First-principles data

Crystal	Symmetry	System	Functional	Remark	Result
NbSiO$_{4}$	I4$_{1}$/amd, No. 141	-	DFT-r2SCAN	-	mean on site force constant (Nb) 415 N/m; mean on site force constant (Si) 744 N/m; mean on site force constant (O) 327 N/m
Ba3Fe3NbSi2O14	P321	-	r2SCAN+U and HSE06	-	highest polar longitudinal frequency 1014 cm-1
SrGeO4H2	I-42d	electrons	r2SCAN with spin–orbit coupling	-	Seebeck coefficient at 600 K (doping 1e+18 per cm³) -475 μV/K; Seebeck coefficient at 600 K (doping 1e+19 per cm³) -280 μV/K; Seebeck coefficient at 600 K (doping 1e+20 per cm³) -111 μV/K
silver scandium telluride (AgScTe$_{2}$)	P-3m1, No. 164	-	r2SCAN with spin–orbit coupling	The undoped crystal's own electrons and holes change the coefficient by 10 μV/K or more up to 10¹⁸ per cm³ at 300 K, up to 10¹⁹ at 600 K and up to 10²⁰ at 900 K, and the second set's often at heavier doping and lower temperature too. Those values hang on the gap, and on giving electrons and holes the same relaxation time. r2SCAN usually makes a gap too narrow. HSE06 gives these bands a gap of 0.52 eV	undoped conductivity over relaxation time (a, 300 K) 0.13 ×10¹⁸ per Ω m s; undoped conductivity over relaxation time (a, 600 K) 1.4 ×10¹⁸ per Ω m s; undoped conductivity over relaxation time (a, 900 K) 3.9 ×10¹⁸ per Ω m s; undoped conductivity over relaxation time (c, 300 K) 0.042 ×10¹⁸ per Ω m s; undoped conductivity over relaxation time (c, 600 K) 0.44 ×10¹⁸ per Ω m s; undoped conductivity over relaxation time (c, 900 K) 1.3 ×10¹⁸ per Ω m s